- Sr2MgIr4Sb3 in P-4m2, neutral Mg self-interstitial, 30-atom supercell: HSE06 mean density of states in a window of roughly ±0.4 eV centred on EF 0.308 states/eV per atom
- hafnium triselenide in P2_1/m: HSE06+D3 V/N 23.7 Å^3/atom
- chalcopyrite silver gallium ditelluride, Co substituting for Ag, 1 out of 10: r2SCAN (remark: doubtful: the moment doesn't fit the electron count, so bands are partly filled on this k-mesh) total spin magnetic moment of the cell 2.25 Bohr magnetons, maximum atom-resolved spin moment 2.065 Bohr magnetons
- RuRh5Al6 in Immm: LDA (remark: doubtful: it includes the strain energy of another functional's geometry) ΔHf -1.06 eV/atom